First-principles data

formula & space group & functional & width of hyperbolic range [eV] & mean interband ε2 from 800 to 2500 nm \\
\hline
ZnAu$_{2}$Mg$_{3}$Y$_{3}$ & P$\bar{6}$2m & DFT-r2SCAN & 0.00 & 36 \\
Ni6Zn5In & Immm & DFT-r2SCAN & 0.00 & 23 \\